With MACE-MPA-0 (machine-learned potential), we obtain for zinc-blende CdTe (space group F-43m) (-0.8% uniaxial strain along [110]) a strain-induced change in total energy of 0.246 meV per atom and a longitudinal stress in uniaxial tension (+) or compression (−) of -0.267 GPa.